Calculated properties

TaMo₅ in Cmmm was studied in PET-OMat-S (machine-learned potential), where its formation energy per atom equals -0.08 eV per atom.
Within DFT (r2SCAN), Cu₂CdHfSe₂Te₂ in Fmm2 is found to have a formation energy per atom of -0.56 eV per atom.
HfTi₂Al₄ in I4/mmm was studied in DFT (PBEsol), where its formation energy per atom equals -0.40 eV per atom.
Within DFT (PBEsol), Li₅PSe in P4/mmm is found to have a formation energy per atom of -0.90 eV per atom.
Within MACE-MPA-0 (machine-learned potential), ZnHfO₃ in Pnma is found to have a formation energy per atom of -2.75 eV per atom.
BaNbNO2 in P4mm was studied in hybrid DFT (HSE06), where its formation energy per atom equals -2.34 eV per atom.
In₃Ga₂Sb₃Te₃ in Pmm2 was studied in LAK (remark: doubtful: it includes the strain energy of another functional's geometry), where its formation energy per atom equals -0.36 eV per atom.
Ti₂MoPd in Fm-3m was studied in MS2, where its formation energy per atom equals -0.42 eV per atom.